amorphous InGaZnO4 of low density (5.53 g/cm³), O atom (bonded to 2 In, 1 Ga and 1 Zn; 3.87 Å from the defect) at interstitial H (charge -1; as H on metal; nearest metals In at 1.9 Å, In at 2.0 Å, In at 3.6 Å, In at 3.7 Å and In at 3.7 Å) by LAK on r2SCAN geometries (remark: such values missed their lab check; a learned potential made the glass; usually not the lowest form at this charge) -> ¹⁷O quadrupole coupling C_Q (eQV_zz/h) -2.30 MHz
amorphous In-Ga-Zn oxide (In:Ga:Zn = 1:3:2), O atom (bonded to 1 Ga and 3 Zn; to 1 Ga and 2 Zn without the defect; 3.19 Å from the defect) at interstitial H (charge -1; as H on metal; nearest metals Ga at 1.6 Å, Ga at 2.4 Å, Zn at 2.4 Å, Ga at 2.8 Å and Zn at 2.9 Å) by r²SCAN (remark: such values missed their lab check; a learned potential made the glass; usually not the lowest form at this charge; includes a lasting rearrangement of the glass) -> ¹⁷O quadrupole coupling C_Q (eQV_zz/h) 3.38 MHz, asymmetry parameter of the nuclear quadrupole interaction 0.67
a-In–Ga–Zn–O with cation ratio In:Ga:Zn = 4:2:3, O atom (bonded to 2 Ga and 2 Zn at 1.91 to 2.04 Å), undefected host, quenched structure no. 5 by HSE06 on r2SCAN geometries (remark: such values missed their lab check; a learned potential made the glass) -> ¹⁷O quadrupole coupling C_Q (eQV_zz/h) -2.39 MHz